| crystal | space group | system | theory | remark | result |
|---|---|---|---|---|---|
| Cl3 Rb1 Sn1 | P21/m | (001) facet, 7.8 Å slab | HSE06 | - | mean NN distance 2.682 Å; slab thickness between the outermost nuclei 6.487 Å; shortest nearest-neighbor distance 2.504 Å |
| Ag2In2Sn | P4/mbm | (100) surface, 12.3 Å film | HSE06 | doubtful | average DOS within approximately ±0.2 eV of the Fermi level 0.307 states/eV per atom |